Computed values

La2Zr3Zn2 (space group R3m) by r2SCAN meta-GGA → a 5.148 Å, cell length c 22.68 Å, density 6.529 g/cm^3, average nearest-neighbor distance 2.947 Å
BaPtSn$_{2}$Si (barium platinum tin silicide) (space group No. 107) by DFT (PBEsol) → shear sound speed (polycrystalline) 2.222 km s⁻¹, Θ$_{D}$ (elastic) 256.2 K
ordered ZnGeP$_{1.5}$Sb$_{0.5}$ (space group No. 5) by DFT (PBEsol) → lowest zone-centre optic mode frequency (negative when imaginary) 73.72 cm⁻¹
SnSTe (space group No. 156) by rVV10 → lowest zone-centre optic mode frequency (negative when imaginary) 24.28 cm⁻¹
Ga$_{2}$SnPbSe$_{2}$ (gallium tin lead selenide) (space group No. 160) by r2SCAN+rVV10 (remark: doubtful: the cells may differ in a second way, such as a distortion that only some of them made, so their differences needn't come from the stated change) → V/N 26.0 Å3/atom
LiAg$_{4}$H$_{5}$ (lithium silver hydride) (space group No. 87) by SevenNet-l3i5 (machine-learned potential) → V/N 10.8 Å3/atom
Ba$_{2}$SrSiO$_{5}$ (space group No. 140) by DFT (PBEsol) → effective mass of electrons 1.11 m_0
ordered Cs$_{0.5}$K$_{0.5}$AgO$_{2}$ (space group No. 5), -2% equibiaxial strain in (001) by B3PW91 → computed minimum direct energy gap 3.357 eV